DFT results

Within GGA-PBEsol, Ni$_2$Sb (Pnma, orthorhombic) (compare: mixture) is found to have a band gap in PBEsol of 0.00 eV.

Within GGA-PBEsol, BaNiP (Pnma, orthorhombic) (compare: structure) is found to have a band gap in PBEsol of 0.00 eV.